{"compound": "AuKSeO6", "space_group": "#149", "system": "at 8 GPa", "method": "GGA-PBE", "lowest zone-center optical phonon frequency (negative if imaginary) [cm-1]": 157.5, "mean clamped-ion dielectric constant": 5.228, "mean long-wavelength refractive index": 2.287}
{"compound": "Ti4SnC3Ge2", "space_group": "#156", "method": "PET-MAD-S 1.6 (machine-learned potential)", "lowest zone-center optical phonon frequency (negative if imaginary) [cm-1]": 15.23}
{"compound": "ordered Bi2SbTe2.5Se0.5", "space_group": "#156", "method": "SevenNet-0+D3(BJ) (machine-learned potential)", "lowest zone-center optical phonon frequency (negative if imaginary) [cm-1]": 16.41}
{"compound": "MoNbN2", "space_group": "#187", "method": "PET-OMat-S (machine-learned potential)", "lowest zone-center optical phonon frequency (negative if imaginary) [cm-1]": 123.3}